Calculated properties

Within DFT-PBE, YScInN3 (I4mm) (remark: doubtful) is found to have a ⟨ε$_{∞}$⟩ of 10.66 and an isotropically averaged refractive index n(λ → ∞) of 3.265. The (1 1 0) face of gupeiite (Fe$_{3}$Si) (film thickness 3.9 Å) was studied in DFT-PBEsol, where its E$_{vac}$ − E$_{F}$ equals 4.84 eV.